[HSE06+D3(BJ)] Cd2AsI [R3m]: calculated band gap = 0.54 eV
[rSCAN] ordered W0.5Mo0.5O3 [P4mm], +2.4% (001) biaxial strain: calculated smallest direct gap = 0.294 eV
[PET-OMat-S (machine-learned potential)] RuCoGeSi [P4mm]: lowest optical phonon at the zone centre (negative if imaginary) = 120.6 cm⁻¹
[DFT-PBE] VAu4Cd [P21]: largest spin moment on one atom = 2.270 μB
[DFT (LDA)] bcc iron: net magnetic moment = 2.01 μB per atom [lab value: saturation moment per atom = 2.2 μB (bcc)]
[DFT-PBE] ordered Co2Hf0.5Zr0.5Si2 [C2/m], [100] axis strained uniaxially by +1%: density of states within about 0.2 eV of the Fermi level = 0.503 states/eV per atom, energy relative to the unstrained cell = 1.026 meV/atom, uniaxial stress, positive in tension = 2.643 GPa
[SevenNet-l3i5 (machine-learned potential)] Al2GaInS5O [P1], +1.5% (001) biaxial strain: volume = 20.0 Å³ per atom
[PBEsol+D3] ordered Ga0.4Al0.6P0.6As0.4 [R3m], -1.5% (0001) biaxial strain: mean electron effective mass = 0.34 electron masses